Simulation summary

Q: What does ωB97M-V//ωB97X-D3(BJ) give for gaseous PtBr2 (name: platinum dibromide)?
A: The Pt 5d AO contribution to the ionized MO (vertical ionization) is 55 %, the Pt 6s AO contribution to the ionized MO (vertical ionization) is 32 %, the Br 4p AO contribution to the ionized MO (vertical ionization) is 12 % and the r_rms of the orbital vacated on vertical ionisation is 1.4 Å.

Task: estimate the ωB97M-V//ωB97X-D3(BJ) result for gaseous Pt(OH) (name: hydroxoplatinum).
Answer: Pt 5d AO contribution to the ionized MO (vertical ionization) 50 %, Pt 6s AO contribution to the ionized MO (vertical ionization) 39 %, O 2p AO contribution to the ionized MO (vertical ionization) 8 % and r_rms of the orbital vacated on vertical ionisation 1.4 Å

Task: estimate the ωB97M-V//ωB97X-D3(BJ) result for gaseous Pt(PF3)2 (name: bis(trifluorophosphine)platinum).
Answer: Pt 5d AO contribution to the ionized MO (vertical ionization) 57 %, Pt 6s AO contribution to the ionized MO (vertical ionization) 31 %, P 3p AO contribution to the ionized MO (vertical ionization) 6 % and r_rms of the orbital vacated on vertical ionisation 1.4 Å

Q: What does ωB97M-V//ωB97X-D3(BJ) give for gaseous Pt(PMe3) (name: (trimethylphosphine)platinum)?
A: The Pt 5d AO contribution to the ionized MO (vertical ionization) is 47 %, the Pt 6s AO contribution to the ionized MO (vertical ionization) is 40 %, the P 3p AO contribution to the ionized MO (vertical ionization) is 10 % and the r_rms of the orbital vacated on vertical ionisation is 1.6 Å.